Compound, Space group, System, Functional, Remark, Result
ordered Mg0.5Zn0.5O, #156, "neutral V_O (next to 3 Mg and 1 Zn), 36-atom supercell, referenced to the pure elements", PBE+D3, doubtful: it includes the strain energy of another functional's geometry, defect formation energy 5.47 eV
ordered Hf0.5Zr0.5SiO4, #82, "P_O (site 1 of 2), 1 out of 16", DFT (PBEsol), -, net spin moment of the cell 1 μB; largest spin moment on one atom 0.291 μB